YIn2GaAl3N7 in Cm; vdW-DF (remark: doubtful: it includes the strain energy of another functional's geometry); mixing enthalpy with respect to Cm In$_3$GaAl$_3$N$_7$ and Cm Y$_3$GaAl$_3$N$_7$ -3.708 meV atom⁻¹